Q: What does r2SCAN meta-GGA give for Ir4Ni [R-3m, No. 166]?
A: The near-Fermi-level density of states (DOS, window half-width ≈ 0.2 eV) is 1.114 states/eV per atom.

Q: What does r²SCAN+SOC give for the CaPdPtGe2 (100) surface [I-4m2, No. 119] (slab thickness = 6.4 Å)?
A: The near-Fermi-level density of states (DOS, window half-width ≈ 0.2 eV) is 0.370 states/eV per atom.

Q: What does GAM give for AgCu2Al [P4mm, No. 99]?
A: The near-Fermi-level density of states (DOS, window half-width ≈ 0.2 eV) is 0.267 states/eV per atom and the avg. Fermi velocity vF is 10.54 10⁵ m/s.

Task: estimate the r2SCAN meta-GGA result for the Pd5Sn (10-10) surface [R32, No. 155] (slab thickness = 6.9 Å) (remark: doubtful).
Answer: near-Fermi-level density of states (DOS, window half-width ≈ 0.2 eV) 0.956 states/eV per atom

Task: estimate the r2SCAN meta-GGA result for the ordered MgZr0.5Ti0.5 (110) surface [P4mm, No. 99] (slab thickness = 10.5 Å).
Answer: near-Fermi-level density of states (DOS, window half-width ≈ 0.2 eV) 1.110 states/eV per atom

Q: What does HSE06 hybrid DFT give for the Zr5TiC6 (100) surface [C2/m, No. 12] (slab thickness = 13.8 Å)?
A: The near-Fermi-level density of states (DOS, window half-width ≈ 0.2 eV) is 0.101 states/eV per atom.

Q: What does DFT (PBEsol) give for the (101) surface of WNi4 [I4/m] (9.0 Å film)?
A: The near-Fermi-level density of states (DOS, window half-width ≈ 0.2 eV) is 0.924 states/eV per atom.

Q: What does DFT-LDA give for the FeRh2Al3 (101) surface [P4/mmm, No. 123] (slab thickness = 8.3 Å)?
A: The near-Fermi-level density of states (DOS, window half-width ≈ 0.2 eV) is 0.596 states/eV per atom, the degree of spin polarisation around EF is -41.95 % and the max. atomic spin moment ms is 1.360 μB.

Q: What does r2SCAN meta-GGA give for a slab cut parallel to the (100) plane of CaCo2P2 (film thickness ~8 Å, plane indexed on the ordered lattice, Ba replacing the outermost Ca atoms)?
A: The near-Fermi-level density of states (DOS, window half-width ≈ 0.2 eV) is 0.671 states/eV per atom.

Task: estimate the vdW-DF3-opt2 result for a slab cut parallel to the (101) plane of Hf3Si2 (roughly 8 Å in thickness, outermost Hf sites occupied by Ta).
Answer: near-Fermi-level density of states (DOS, window half-width ≈ 0.2 eV) 0.729 states/eV per atom

Task: estimate the r2SCAN meta-GGA result for the Sc2Ni2In (100) surface [P4/mbm, No. 127] (slab thickness = 10.6 Å) (remark: doubtful).
Answer: near-Fermi-level density of states (DOS, window half-width ≈ 0.2 eV) 0.587 states/eV per atom

Task: estimate the r²SCAN+rVV10 result for the La2AuCu (110) surface [Pmn2_1, No. 31] (slab thickness = 7.9 Å).
Answer: near-Fermi-level density of states (DOS, window half-width ≈ 0.2 eV) 0.898 states/eV per atom

Q: What does DFT (PBEsol) give for the (100) surface of BaNi2SnSb [P4/nmm] (9.0 Å film) (remark: doubtful)?
A: The near-Fermi-level density of states (DOS, window half-width ≈ 0.2 eV) is 0.847 states/eV per atom.

Q: What does r2SCAN meta-GGA give for the (10-10) surface of La3Pd6Zn2Al [P-3m1] (4.9 Å film)?
A: The near-Fermi-level density of states (DOS, window half-width ≈ 0.2 eV) is 0.432 states/eV per atom.

Q: What does r²SCAN+rVV10 give for the Sc4Cu2ZnAl (11-20) surface [R-3m, No. 166] (slab thickness = 9.3 Å)?
A: The near-Fermi-level density of states (DOS, window half-width ≈ 0.2 eV) is 0.879 states/eV per atom.

Q: What does HISS give for the (001) surface of HfZr5In6 [Immm] (19.8 Å film)?
A: The near-Fermi-level density of states (DOS, window half-width ≈ 0.2 eV) is 0.514 states/eV per atom.

Task: estimate the HISS+SOC result for the MgY2Au (110) surface [P4/mmm, No. 123] (slab thickness = 5.2 Å).
Answer: near-Fermi-level density of states (DOS, window half-width ≈ 0.2 eV) 0.946 states/eV per atom

Q: What does rVV10 give for an isolated sheet of Hf3ZrSeTe7 [Cm, No. 8] (layer count 1)?
A: The near-Fermi-level density of states (DOS, window half-width ≈ 0.2 eV) is 0.229 states/eV per atom.

Task: estimate the DFT (PBEsol) result for the ordered Hf0.5Ti0.5Ge2 (110) surface [C2/m, No. 12] (slab thickness = 8.9 Å).
Answer: near-Fermi-level density of states (DOS, window half-width ≈ 0.2 eV) 0.604 states/eV per atom

Q: What does r2SCAN meta-GGA give for the HfTaVC2 (11-20) surface [R3m, No. 160] (slab thickness = 6.2 Å)?
A: The near-Fermi-level density of states (DOS, window half-width ≈ 0.2 eV) is 0.532 states/eV per atom.

Q: What does DFT-LDA give for the (100) surface of Au3Cu [I4/mmm] (4.0 Å film)?
A: The near-Fermi-level density of states (DOS, window half-width ≈ 0.2 eV) is 0.350 states/eV per atom.

Task: estimate the SG4 result for a (001) film of TiGa2 (about 12 Å thick, with In for the outermost Ga).
Answer: near-Fermi-level density of states (DOS, window half-width ≈ 0.2 eV) 0.465 states/eV per atom

Task: estimate the TM result for the (100) surface of Fe2Co3Ni2 [C2/m] (7.7 Å film).
Answer: near-Fermi-level density of states (DOS, window half-width ≈ 0.2 eV) 0.867 states/eV per atom, degree of spin polarisation around EF -63.62 % and max. atomic spin moment ms 3.041 μB

Q: What does HSE06 hybrid DFT give for a slab cut parallel to the (110) plane of Sr4Mg3Zn2 (around 8 Å in thickness, indices relative to the ordered structure's axes)?
A: The near-Fermi-level density of states (DOS, window half-width ≈ 0.2 eV) is 0.814 states/eV per atom.